Calculated properties

ωB97X-D3(BJ) gives the reactant complex of the gas-phase protolysis RhCl(PF3)2 + (CH3)3CNH2 → Rh((CH3)3CNH)(PF3)2 + HCl (singlet) a scissile Rh–Cl bond distance of 2.34 Å, a MBO of the Rh–Cl bond that breaks in the reaction of 0.72, a scissile H–N bond distance of 1.02 Å, a MBO of the H–N bond that breaks in the reaction of 0.93, a separation of the rhodium and nitrogen atoms between which the reaction forms a bond of 2.15 Å and a Mayer bond order for the rhodium–nitrogen bond established in the course of the reaction of 0.43.